DFT results

Zn2STe (space group R3m) was studied in HSE06@PBE, where its theoretical direct gap Eg,dir equals 1.111 eV.

Within DFT-PBEsol, a neutral Br vacancy (site 1 of 2) in NaAg2SbBr6 (space group R3) (30-atom cell) is found to have a M_tot per cell of 1 μB and a largest on-site spin moment of 0.389 μB.

The (100) surface plane of stannite CdAg₂GeSe₄ (film thickness 5.9 Å) was studied in HISS+SOC, where its theoretical band-gap energy equals 2.2 eV.

The (101) surface plane of Ba₂TeH₂ (space group I4/mmm) (film thickness 12.4 Å) was studied in HISS+SOC, where its E_vac − E_CBM equals 0.7 eV.

Within r2SCAN+D3(BJ), a two-dimensional crystal of ThSrBr₆ (space group Pmma) (2-layer) is found to have a cleaving energy of 0.2 J/m².

Within DFT-HSE06, Mg5InY8Ga2 (space group Cmmm) (close pair) (remark: doubtful: it includes the strain energy of another functional's geometry) is found to have a pair interaction energy E_int (negative values indicate attraction) of 0.145 eV.

Within DFT-PBEsol, the (010) surface plane of VTiO₄ (space group Imm2) (film thickness 7.5 Å) is found to have a surface energy σ of 0.6 J/m².

Within DFT-r2SCAN, AuPd₉Mg₄P₄ (space group Cmmm) (intermediate pair configuration) is found to have a d_min(Au–Au) of 4.048 angstrom.